Computed values

PBEsol predicts that Co7Ni3 (C2/m, #12) has an average of the 12 shortest interatomic distances from the Co site of 2.449 Å.
PBEsol gives Mn3Fe7Co2Pd2 (P4mm, #99) (fixed Mn3Fe7Pt2Pd2 cell) an average of the 12 shortest interatomic distances from the Co site of 2.525 Å.
r2SCAN predicts that CoNi2Cu5 (C2/m) has an average of the 12 shortest interatomic distances from the Co site of 2.503 Å.
PBEsol predicts that CoPd3Ni (Cm, #8) has an average of the 12 shortest interatomic distances from the Co site of 2.636 Å.
r2SCAN predicts that TaNb2Co2Al7 (Cm) has an average of the 12 shortest interatomic distances from the Co site of 2.717 Å.
PBEsol gives CoCu (C2, #5) an average of the 12 shortest interatomic distances from the Co site of 2.484 Å.
PBEsol gives CoPt2Ni8 (C2/m, #12) an average of the 12 shortest interatomic distances from the Co site of 2.469 Å.
r2SCAN predicts that MoIrCo (P21/m, #11) has an average of the 12 shortest interatomic distances from the Co site of 2.639 Å.